Simulation summary

At the GGA-PBEsol level, WNiIr2(001) surface [Cmcm, no. 63] (without spin polarization) shows an E_vac − EF of 5.36 eV.
According to r²SCAN, the (101) surface of FeNiSi2 [P21] (no spin) has an E_vac − EF of 5.19 eV.
At the r²SCAN level, URe3C(110) surface [Pm-3m, no. 221] shows an E_vac − EF of 4.42 eV.